{"compound": "the reaction Ti(CH3CH(CH2)CH3)I3* → TiI3* + CH3CH(CH2)CH3* on Al-terminated Al3Ti(110)", "method": "r²SCAN+rVV10//rev-vdW-DF2", "remark": "the same calculation in rev-vdW-DF2 missed its lab check; may include the slab's own magnetism; the program warned about an electronic state", "forward barrier E_a,fwd, referenced to the adsorbed reactant [eV]": 0.42}
{"compound": "m-HfO2", "system": "interstitial nitrogen atom, net spin 0 μB at charge +1 and 1 μB at charge 0, in a metastable form at charge 0", "method": "DD-r²SCAN + one-dimensional multiphonon theory with HSE06 coupling", "remark": "depends on the cell's size; the carrier changes its orbital on the way; from an extrapolated curve; near or past the s-wave limit, so it only shows fast capture; such values missed their lab check badly, and real capture can be far faster", "direct nonradiative multiphonon electron capture cross section at T = 300 K, initial charge state +1 [cm²]": 7.2e-13}